Calculated properties

crystal & symmetry & method & result \\
\hline
YSc2MgPt4 & R-3m & r2SCAN & N_4d(EF) of Y in states/(eV·Y atom) 0.68; N_3d(EF) of Sc in states/(eV·Sc atom) 0.74; N_5d(EF) of Pt in states/(eV·Pt atom) 0.20 \\
Ni3Ga2Al & P4/mmm & r2SCAN & N_3d(EF) of Ni in states/(eV·Ni atom) 0.49; N_4s(EF) of Ga in states/(eV·Ga atom) 0.047; N_4p(EF) of Ga in states/(eV·Ga atom) 0.24; N_3p(EF) of Al in states/(eV·Al atom) 0.23 \\